DFT results

We ran r2SCAN+SOC on Sn at the Zr position (Sn_Zr) (15-fold site) in orthorhombic IrZr₃N (space group Cmcm, #63) (site fraction 1/18) (remark: doubtful: it includes the strain energy of another functional's geometry) and found that its substitution energy is 1.8 eV.